A two-dimensional structure of Se₃TeTiZr was studied in DFT (LDA) (remark: doubtful: it includes the strain energy of another functional's geometry), where its ΔE_mix vs. isostructural 2D ZrTiSe₄ and 2D ZrTiTe₄ equals -9.524 meV/atom.